Task: estimate the r²SCAN result for a (001)-oriented film of vanadium carbide VC (around 8 Å in thickness).
Answer: work function 4.18 eV

Task: estimate the r2SCAN+rVV10 result for a nitrogen-on-oxygen substitution (site 3 of 3) in chromium oxide CrO3 (#40) (1 of 24 replaced).
Answer: net spin moment of the cell 1 μB and largest spin moment on one atom 0.565 μB

Task: estimate the PBE+D3(BJ) result for a sheet of HfZr2Se6 (R-3) (1 layer).
Answer: theoretical band gap 0.41 eV

Q: What does LDA give for a sheet of Ga2SeS (P3m1) (1 layer) (remark: doubtful)?
A: The ionization potential is 6.23 eV.

Task: estimate the PBEsol result for ZrPtSi2 (Pmc21).
Answer: formation energy -0.65 eV/atom

Task: estimate the PBEsol result for a (100) slab of cobalt nickel silicide CoNi2Si6 (#139) (d_slab = 7.6 Å).
Answer: surface energy 1.63 J/m2

Measurements on CdSnAs2 (I-42d) find an electron affinity of 4.9 eV.
Q: What does SCAN give for chalcopyrite CdSnAs2 (110) (d_slab = 8.6 Å)?
A: The electron affinity is 4.35 eV.

Q: What does PBEsol give for Pb2CGe (11-20) (#160) (d_slab = 6.2 Å) (remark: doubtful: the cells may differ in a second way, such as a distortion that only some of them made, so their differences needn't come from the stated change)?
A: The density of states within about 0.2 eV of the Fermi level is 0.381 states/eV per atom.

Q: What does PBEsol give for B substituting for C in Nb2InC MAX phase (P63/mmc) (1 in 8)?
A: The substitution energy is 0.22 eV.

Q: What does PBE+D3 give for a neutral tin-on-germanium antisite defect in ordered ZnSn0.5Ge0.5O3 (#146) (40-atom simulation cell, with respect to the elemental phases) (remark: doubtful: it includes the strain energy of another functional's geometry)?
A: The formation energy is -0.11 eV.

Q: What does PBEsol give for Co2Pd (Immm)?
A: The volume is 11.9 Å³/atom.

Q: What does r²SCAN give for a carbon-on-germanium substitution (next to 4 Ge) in ordered Si0.5Ge0.4Sn0.1 (#44) (1 of 20 replaced)?
A: The lattice constant a is 3.949 Å, the lattice constant b is 3.953 Å, the lattice constant c is 28.10 Å, the mean distance from the doped site to its 4 nearest neighbours is 2.080 Å and the change in volume per atom is -2.334 %.

Task: estimate the PBE+D3(BJ) result for an atomically thin sheet of ordered In0.5Ga0.5S (#160) (4-layer) (remark: doubtful).
Answer: theoretical band gap 0.89 eV

Q: What does PBEsol give for a (11-20) slab of Hf-Zr compound Hf5Zr (#187) (d_slab = 6.3 Å) (remark: doubtful)?
A: The density of states within about 0.2 eV of the Fermi level is 1.036 states/eV per atom.

Experimentally, HfS2 (P-3m1) has a band gap of 1.9 eV.
Task: estimate the HSE06@PBE result for 1T-HfS2 (#164).
Answer: theoretical band gap 1.75 eV

Q: What does PBE give for BaZrAl4SiGe3 (#6) (remark: doubtful: the k-mesh, or the interpolation on it, may be too coarse)?
A: The density of states within about 0.4 eV of the Fermi level is 0.382 states/eV per atom.

Q: What does PBEsol give for ordered W0.5Mo0.5 (#65)?
A: The density of states within about 0.2 eV of the Fermi level is 0.536 states/eV per atom and the mean Fermi velocity is 7.745 10⁵ m/s.

Q: What does PBEsol give for ordered WGe0.5Si1.5 (010) (#38) (d_slab = 6.9 Å)?
A: The surface energy is 2.35 J/m2.

Q: What does SevenNet-0+D3(BJ) (machine-learned potential) give for HfZrO4 (P21/c)?
A: The volume is 12.8 Å³/atom.

Q: What does SevenNet-l3i5 (machine-learned potential) give for GeSn2N4 (#122)?
A: The elastic constant C44 is 70.07 GPa, the highest zone-centre vibration of the computed cell is 685.5 cm⁻¹, the Poisson's ratio (Hill average) is 0.299, the Vickers hardness (empirical estimate) is 9.630 GPa, the longitudinal speed of sound in a polycrystal is 5.776 km/s and the transverse speed of sound in a polycrystal is 3.092 km/s.

Task: estimate the PBEsol result for Zr substituting for Ti in TiWCN (P3m1) (25% Zr).
Answer: lattice constant a 2.912 Å, lattice constant c 5.619 Å, mean distance from the doped site to its 6 nearest neighbours 2.259 Å and change in volume per atom 2.857 %

Task: estimate the PBEsol result for a (100) slab of yttrium nickel silicide YNi2Si2 (#139) (d_slab = 3.9 Å).
Answer: work function 4.32 eV

Q: What does r²SCAN give for a (100) slab of scandium tantalum oxide ScTaO4 (#65) (d_slab = 6.7 Å)?
A: The ionization potential is 7.27 eV.

Task: estimate the optB88-vdW result for ordered Hf0.5Zr0.25Ti0.25Te2 (#10).
Answer: energy of mixing from Hf3TiTe8 and Zr3TiTe8 in the P2/m structure -0.461 meV/atom